Calculated properties

reaction Ti(CH3)2Cp2(g) + 18 SiH2Cl2(g) → TiSi2(s) + 16 SiCl2(g) + 12 CH4(g) + 4 HCl(g)
functional: CCSD(T) with measured sublimation enthalpies and rev-vdW-DF2's formation energy of the solid
reaction enthalpy at 298 K: 15.81 eV